Computed values

With HSE06 on r²SCAN geometries, we obtain for an In atom (bonded to 5 O; 3.21 Å from the defect) at interstitial H (charge +1; as a hydroxyl; nearest metals In at 2.4 Å, In at 2.7 Å, Zn at 2.8 Å, Ga at 2.8 Å and In at 2.9 Å) in amorphous InGaZnO4 (remark: such values missed their lab check, which had only other elements; a learned potential made the glass) a C_Q (e²qQ/h) of ¹¹⁵In of -224 MHz.